compound	symmetry	case	functional	remark	d$_{NN}$(Au–O) at q = -2 [Å]	d$_{NN}$(Au–O) at q = -3 [Å]
HfZrO4	P-1	interstitial Au, an ordered alloy	DD-RSH-CAM	this charge state isn't settled	2.24	2.29